Calculated properties

Hf$_2$ZrS$_5$Se (Cm) was studied in r²SCAN+D3(BJ)-ATM (remark: doubtful), where its effective mass of electrons equals 0.65 m₀.